Cu7Ga8O16Tl (space group P1, No. 1)
functional: r²SCAN
net magnetic moment μ: 0.0 μ_B/atom